First-principles data

Cs4TiGeCl12 in R-3m | DFT-PBE (remark: doubtful) | electron effective mass 3.34 m₀
In2GeSiO7 in Cm | DFT-PBEsol | electron effective mass 0.29 m₀
ordered Zr0.5Ti0.5O2 in Cm, +2% equibiaxial strain in (001) | DFT-PBEsol | electron effective mass 1.05 m₀
ordered ZnSn0.5Ge0.5O3 in R3 | DFT-PBE | electron effective mass 0.19 m₀
PbZrO3 (lead zirconate) in Amm2, (001) in-plane biaxial strain of +1.6%, no out-of-plane cell relaxation | LAK | electron effective mass 0.38 m₀
CuSn2SbCl8 in P4mm | DFT (LDA) | electron effective mass 1.82 m₀
Sc2TaVO8 in I-4, +1.5% equibiaxial strain in (001) | DFT-PBEsol (remark: doubtful) | electron effective mass 3.40 m₀
Al7P3Sb4 in R3m | PW91 | electron effective mass 0.16 m₀
smithsonite (zinc carbonate) in R-3c, at 15 GPa | DFT-PBE | electron effective mass 0.73 m₀
HfZr2O6 in C2, ε_[001] = -2%, uniaxial | PW91 | electron effective mass 0.65 m₀
Li2CuTeS3I in Cm | WC | electron effective mass 0.39 m₀
InSc3O6 in Cm | RPBE | electron effective mass 0.74 m₀
GeSc4Te7 in P-3m1 | DFT (LDA) | electron effective mass 0.60 m₀
4H-tin disulfide | r2SCAN+D3(BJ) | electron effective mass 0.40 m₀
CdI2-type hafnium disulfide, -1.5% equibiaxial strain in (0001) | DFT-PBE | electron effective mass 0.48 m₀
ordered Hf0.25Zr0.5Ti0.25O2 in I-4, ε_[001] = +2%, uniaxial | DFT-PBE | electron effective mass 2.90 m₀
ordered In0.8Al0.2N in R3m | DFT (r2SCAN) | electron effective mass 0.05 m₀
SbGa3O6 in R3 | DFT-PBEsol | electron effective mass 0.55 m₀
MoSSe in P-6m2, ε_[11-20] = +1%, uniaxial | DFT (LDA) | electron effective mass 0.62 m₀
ordered Ge0.5Si0.5O2 in P21/c, ε_[010] = +0.5%, uniaxial | PW91 (remark: doubtful: the differences between the cells may be largely numerical noise or rounding) | electron effective mass 0.36 m₀
GaAl2Sb3 in Imm2 | r2SCAN+rVV10 | electron effective mass 0.17 m₀
Ca4PSbO in I4mm, (001) in-plane biaxial strain of +1.6%, no out-of-plane cell relaxation | DFT-PBE | electron effective mass 0.28 m₀
ZnAl2SnN4 in Pm | WC | electron effective mass 0.17 m₀
ordered Ba0.5Sr0.5ZrO3 in Amm2 | DFT-PBEsol | electron effective mass 0.53 m₀